hydroxylated m-HfO$_{2}$(001) (7.6 bridging OH nm⁻²), etch step *Hf + *OH + HF(g) + NH3(g) → *Hf-F + H2O(g) + NH3(g) (HF turning OH into H2O, with NH3 as the proton's relay), surface unit cell of 1.06 nm² by ωB97M-V//r2SCAN+rVV10 (remark: not checked against measurements) -> co-adsorption energy of both molecules before reaction (negative if bound) -1.10 eV, reaction energy from the separated reactants to the separated products 0.53 eV, lowest reaction energy found among the sites, separated reactants to separated products -0.44 eV
amorphous Si$_{2}$N$_{2}$O with surface concentrations [NH$_{2}$] = 1.7 nm⁻², [OH] = 3.4 nm⁻² and [NH] = 3.4 nm⁻², etch step (*NH)2(*O)Si(OH) + HF(g) + HF(g) → (*NH)(*O)SiF(OH) + *NH2 + HF(g) (HF breaking the Si-N back bond, with a second HF as the proton's relay), reacting Si: initial d(Si-O) = 1.62, 1.66 Å, d(Si-N) = 1.70, 1.73 Å, 1.73 Å bond broken, 1.18 nm² supercell by RPBE//r2SCAN+rVV10 (remark: not checked against measurements; one patch of a glass that a learned potential made; one site of one small amorphous model; the surface is metastable, as it has a lower form) -> co-adsorption energy of the two reactant molecules (negative if bound) -0.98 eV
geminal-silanol-terminated α-quartz SiO$_{2}$(0001) (9.7 OH nm⁻²), etch step (*O)SiF3 + HCl(g) + NH3(g) → *OH + NH3(g) + SiClF3(g) (HCl breaking the last Si-O back bond, with NH3 as the proton's relay; once the site has reacted with 1 HF), 1.44 nm² supercell by r2SCAN+rVV10 (remark: not checked against measurements; a proton is already shared or passed in the adsorbed state) -> co-adsorption energy of the two reactant molecules (negative if bound) -1.49 eV
slab of Ge(111) whose top-layer atoms are each capped with one H, etch step (*Ge)GeH3 + HF(g) + H2O(g) → *GeH + GeH3F(g) + H2O(g) (HF breaking the last Ge-Ge back bond, with H2O as the proton's relay), 1.25 nm² supercell by HSE06-D3(BJ)//r2SCAN+rVV10 with a CCSD(T) cluster correction (remark: not checked against measurements) -> co-adsorption energy of the two reactant molecules (negative if bound) -0.61 eV, reaction energy from separated reactants to separated products 0.23 eV, reaction energy from separated reactants to adsorbed products -0.30 eV, E(both gaseous products desorbed) − E(both adsorbed) 0.53 eV
H-terminated Si$_{0.5}$Ge$_{0.5}$(100)-(2×1) with one H per dimer atom, etch step (*Ge)(*Si)(*SiH)Ge(OH) + H2O(g) + H2O(g) → (*Ge)(*SiH)Ge(OH)2 + *SiH + H2O(g) (H2O breaking the Ge-Si back bond, with a second H2O as the proton's relay), reacting Ge (pre-reaction bonds Ge–O 1.81, Ge–Si 2.40/2.48, Ge–Ge 2.45 Å), 2.40 Å bond broken, 1.22 nm² slab cell by HSE06-D3(BJ)//r2SCAN+rVV10 with a ωB97M-V cluster correction (remark: not checked against measurements; one random arrangement of the alloy) -> co-adsorption energy of the two reactant molecules (negative if bound) -0.92 eV, reaction energy from separated reactants to separated products 0.30 eV, reaction energy from separated reactants to adsorbed products -0.16 eV, E$_{des}$ of the gaseous product 0.47 eV
(0001)-oriented β-Si$_{3}$N$_{4}$ capped with F and NH at respective areal densities of 6.0 and 6.0 per nm², etch step (*N)2(*NH)SiF + HF(g) + NH3(g) → (*N)(*NH)SiF2 + *NH + NH3(g) (HF breaking the Si-N back bond (to *N), with NH3 as the proton's relay), 1.50 nm² supercell by RPBE//r2SCAN+rVV10 (remark: not checked against measurements) -> co-adsorption energy of the two reactant molecules (negative if bound) -0.55 eV
hydroxylated (010) surface of β-Ga$_{2}$O$_{3}$, with terminal and bridging OH at 5.8 and 5.8 nm⁻² respectively, etch step *Ga + *OH + HCl(g) + H2O(g) → *Ga-Cl + H2O(g) + H2O(g) (HCl turning OH into H2O, with H2O as the proton's relay), 1.37 nm² supercell by HSE06-D3(BJ)//r2SCAN+rVV10 (remark: not checked against measurements) -> co-adsorption energy of the two reactant molecules (negative if bound) -1.15 eV, reaction energy from separated reactants to separated products -0.07 eV, energy of the separated products relative to the separated reactants for the best site found -0.70 eV, reaction energy from separated reactants to adsorbed products -1.94 eV
fluorinated anatase TiO$_{2}$ (001) with terminal F at 4.7 atoms per nm², etch step *TiF + *O + HF(g) + HF(g) → *TiF-F + *O-H + HF(g) (HF splitting its H-F bond over TiF and O, with a second HF as the proton's relay), surface unit cell of 1.28 nm² by r2SCAN+rVV10 (remark: not checked against measurements) -> co-adsorption energy of both molecules before reaction (negative if bound) -1.42 eV, reaction energy from the separated reactants to the separated products -1.06 eV, reaction energy from the separated reactants to the adsorbed products, before desorption -1.47 eV, E$_{des}$(product) 0.41 eV